With OFR2, we obtain for Y4Pt4GaSn in P4/mnc (remark: doubtful: it includes the strain energy of another functional's geometry) a total-energy difference E − E(ordered P4/m) of -3.461 meV atom⁻¹.